Computed values

[r2SCAN+rVV10 on rev-vdW-DF2 geometries] clean monoclinic WO3(001), ordered monolayer of the carboxylic acid C3H6O2 (R-COOH → RCOO* + H*, R = ethyl, H* on a surface anion), 3.69 molecules per square nanometre, with 2 in the computational cell (remark: not checked against measurements; protons moved, so the layer isn't quite the equation's product): reaction energy per molecule (from the uncoated surface and the gas, negative if favourable) = -1.50 eV
[optB88-vdW on rev-vdW-DF2 geometries] pristine (110) facet of Mo, ordered monolayer of the phosphonic acid C2H7O3P (R-PO(OH)2 → RPO3H* + ½ H2, R = ethyl), 3.58 molecules per square nanometre, with 1 in the computational cell (remark: not checked against measurements): reaction energy per molecule (from the uncoated surface and the gas, negative if favourable) = -2.92 eV
[BEEF-vdW on rev-vdW-DF2 geometries] pristine (100) facet of Cu, ordered monolayer of the amine C18H39N (R-NH2 → RNH2*, R = octadecyl), 4.51 molecules per square nanometre, with 2 in the computational cell (remark: not checked against measurements): reaction energy per molecule (from the uncoated surface and the gas, negative if favourable) = -1.49 eV, work function of the uncoated surface = 4.73 eV
[BEEF-vdW on rev-vdW-DF2 geometries] pristine (110) facet of W, ordered monolayer of the phosphonic acid C2H7O3P (R-PO(OH)2 → RPO3H* + ½ H2, R = ethyl), 4.04 molecules per square nanometre, with 2 in the computational cell (remark: not checked against measurements): reaction energy per molecule (from the uncoated surface and the gas, negative if favourable) = -2.25 eV, work function of the uncoated surface = 5.07 eV
[optB88-vdW on rev-vdW-DF2 geometries] bare Ru(0001), ordered monolayer of the sulfonic acid C12H26O3S (R-SO3H → RSO3* + ½ H2, R = dodecyl), 3.97 molecules per nm², 1 per cell (remark: not checked against measurements): reaction energy per molecule (from the uncoated surface and the gas, negative if favourable) = -3.17 eV
[r2SCAN+rVV10 on rev-vdW-DF2 geometries] H-passivated Si(100)-2×1 surface with H–Si–Si–H dimers, ordered monolayer of the alkene C14H12 (Si-H* + R-CH=CH2 → Si-CH2CH2R*, R = biphenyl-4-yl), 3.38 molecules per square nanometre, with 2 in the computational cell (remark: not checked against measurements): reaction energy per molecule (from the uncoated surface and the gas, negative if favourable) = -2.02 eV
[BEEF-vdW on rev-vdW-DF2 geometries] clean TiN(100) surface, ordered monolayer of the carboxylic acid C5H10O2 (R-COOH → RCOO* + ½ H2, R = butyl), 3.74 molecules per square nanometre, with 1 in the computational cell (remark: not checked against measurements): reaction energy per molecule (from the uncoated surface and the gas, negative if favourable) = -2.32 eV, work function of the uncoated surface = 3.15 eV
[r2SCAN+rVV10 on rev-vdW-DF2 geometries] α-Al2O3(0001) (hydroxylated, 15.3 μ-OH/nm²), ordered monolayer of the aminosilane C12H29NSi (O-H* + R-SiMe2(NMe2) → O-SiMe2R* + HNMe2, R = octyl), 3.41 molecules per square nanometre, with 2 in the computational cell (remark: not checked against measurements): reaction energy per molecule (from the uncoated surface and the gas, negative if favourable) = -0.02 eV
[optB88-vdW on rev-vdW-DF2 geometries] bare Co(0001), ordered monolayer of the phosphonic acid C11H23O3P (R-PO(OH)2 → RPO3H* + ½ H2, R = undec-10-enyl), 3.17 molecules per nm², 1 per cell (remark: not checked against measurements): reaction energy per molecule (from the uncoated surface and the gas, negative if favourable) = -2.94 eV
[r2SCAN+rVV10 on rev-vdW-DF2 geometries] bare anatase TiO2(101) slab, ordered monolayer of the carboxylic acid C5H10O2 (R-COOH → RCOO* + H*, R = butyl, H* on a surface anion), 5.17 molecules per square nanometre, with 2 in the computational cell (remark: not checked against measurements; protons moved, so the layer isn't quite the equation's product): reaction energy per molecule (from the uncoated surface and the gas, negative if favourable) = -1.63 eV
[rev-vdW-DF2] OH-terminated α-cristobalite SiO2(101) (single silanols, 4.9 nm⁻²), ordered monolayer of the aminosilane C16H37NSi (O-H* + R-SiMe2(NMe2) → O-SiMe2R* + HNMe2, R = dodecyl), 2.45 molecules per square nanometre, with 2 in the computational cell (remark: not checked against measurements): reaction energy per molecule (from the uncoated surface and the gas, negative if favourable) = -1.53 eV, reaction energy per area (from the uncoated surface and the gas, negative if favourable) = -3.8 eV/nm²
[BEEF-vdW on rev-vdW-DF2 geometries] clean Cu2O(111) surface, ordered monolayer of the phosphonic acid C6H2F5O3P (R-PO(OH)2 → RPO3H* + H*, R = pentafluorophenyl, H* on a surface anion), 3.23 molecules per square nanometre, with 2 in the computational cell (remark: not checked against measurements; a non-stoichiometric surface may be more stable; includes a rearrangement of the surface): reaction energy per molecule (from the uncoated surface and the gas, negative if favourable) = -2.43 eV
[r2SCAN+rVV10 on rev-vdW-DF2 geometries] clean monoclinic HfO2(001), ordered monolayer of the thiol C10H5F17S (R-SH → RS* + H*, R = 1H,1H,2H,2H-perfluorodecyl, H* on a surface anion), 3.79 molecules per square nanometre, with 1 in the computational cell (remark: not checked against measurements): reaction energy per molecule (from the uncoated surface and the gas, negative if favourable) = -2.63 eV
[optB88-vdW on rev-vdW-DF2 geometries] bare wurtzite ZnO(10-10), ordered monolayer of the thiol C4H10S (R-SH → RS* + H*, R = butyl, H* on a surface anion), 2.98 molecules per square nanometre, with 1 in the computational cell (remark: not checked against measurements): reaction energy per molecule (from the uncoated surface and the gas, negative if favourable) = -2.34 eV
[r2SCAN+rVV10 on rev-vdW-DF2 geometries] bare Pt(111), ordered monolayer of the thiol C18H38S (R-SH → RS* + ½ H2, R = octadecyl), 3.75 molecules per nm², 1 per cell (remark: not checked against measurements): reaction energy per molecule (from the uncoated surface and the gas, negative if favourable) = -3.27 eV, work function of the uncoated surface = 5.82 eV
[rev-vdW-DF2] bare Ag(111), ordered monolayer of the carboxylic acid C13H26O2 (R-COOH → RCOO* + ½ H2, R = dodecyl), 5.56 molecules per nm², 2 per cell (remark: not checked against measurements): reaction energy per molecule (from the uncoated surface and the gas, negative if favourable) = -1.21 eV, reaction energy per area (from the uncoated surface and the gas, negative if favourable) = -6.7 eV/nm², work function of the uncoated surface = 4.77 eV